Simulation summary

HSE06 gives Te substituting for P (site 3 of 3) in In5AlP6 (C2) (1 in 18) a computed maximum bandgap in the neighbourhood of the Fermi energy of 1.569 eV and a computed HOMO-LUMO gap of 0.000 eV.